We ran r²SCAN on HSE06 geometries on S on O's site next to Sr on Hf's site in monoclinic HfO2 in P21/c (charge -1, spin 1/2, on the O site with 3 Hf at a mean 2.08 Å, about C1 symmetry, nucleus: S with 2 O at 2.33 to 2.56 Å, 3 Hf at 2.44 to 2.73 Å and 1 Sr at 2.92 Å, part of the defect and with the most spin) (remark: this charge is never the stable one; the isotropic part lacks core polarization) and found that its ³³S Fermi contact hyperfine coupling is 53.7 MHz and its b(³³S) [A∥ = a + 2b] is 59.1 MHz.

When a complex of a phosphorus-for-silicon substitution and a sulfur-for-oxygen substitution in alpha-quartz SiO2 (charge 0, spin 1/2, about C1 symmetry, nucleus: S with 1 Si at 2.06 Å and 1 P at 2.23 Å, part of the defect, 2.23 Å from the atom with the most spin) is calculated with hybrid DFT (HSE06) (remark: this charge is never the stable one; the isotropic part lacks core polarization), the ³³S Fermi contact hyperfine coupling is 34.5 MHz and the b(³³S) [A∥ = a + 2b] is 39.2 MHz.